Calculated properties

Task: estimate the DFT-HSE06 result for a sheet of In2Sb2STe5 (on the lattice of Bi2Sb2STe5).
Answer: calculated band gap 0.24 eV

Task: estimate the DFT-HSE06 result for InGa3O6 [Cm].
Answer: calculated band gap 3.29 eV
Experiment gives (In0.25Ga0.75)2O3 (alloy) a band gap of 4.55 eV (film).

Q: What does DFT (LDA) give for Lu2Rh5B4 [Fmmm]?
A: The calculated band gap is 0.00 eV.

Q: What does DFT-PBEsol give for PdPt7 [Fm-3m, No. 225]?
A: The calculated band gap is 0.00 eV.

Q: What does TASK give for PtLi2H6 [Fm-3m, No. 225] (-2% uniaxial strain along [110])?
A: The calculated band gap is 3.70 eV.

Task: estimate the HISS+SOC result for SrCaP4 [C2].
Answer: calculated band gap 0.00 eV

Q: What does DFT-HSE06 give for Ag4SiGeS6 [P1] (+2% uniaxial strain along [100])?
A: The calculated band gap is 1.91 eV.

Task: estimate the DFT-HSE06 result for FePt2Ni [P4/mmm] (-0.75% biaxial strain in the (001) plane).
Answer: calculated band gap 0.00 eV

Task: estimate the DFT-HSE06 result for BaNi2Ge [P63/mmc].
Answer: calculated band gap 0.00 eV

Q: What does vdW-DF-cx give for LuLi3As2 [P-3m1, No. 164] (remark: doubtful: the gap is so narrow that the bands may be crossed or inverted)?
A: The calculated band gap is 0.12 eV.

Q: What does DFT-PBEsol give for IrRe3 [Pm-3m, No. 221] (+2% biaxial strain in the (001) plane, other dimensions held)?
A: The calculated band gap is 0.00 eV.

Q: What does HISS give for CI2Se4 [Pna2_1, No. 33] (at 4 GPa)?
A: The calculated band gap is 2.36 eV.

Task: estimate the PBEsol+SOC result for W3TaSe5Te3 [P3m1, No. 156].
Answer: calculated band gap 0.00 eV

Task: estimate the PBE0-1/3 result for B8AsP3Sb4 [C2, No. 5].
Answer: calculated band gap 2.64 eV

Task: estimate the WC result for Ti3HfSi2Ge2 [Pm, No. 6].
Answer: calculated band gap 0.00 eV

Q: What does DFT-HSE06 give for Al3Ni5 [P3m1, No. 156]?
A: The calculated band gap is 0.00 eV.